According to r2SCAN+U, CoO$_8$SbSr$_4$ in Cmmm, no. 65 has an electron mass (along b) of 12 m_e, an electron mass (along a) of 23 m_e and an electron mass (along c) of 33 m_e.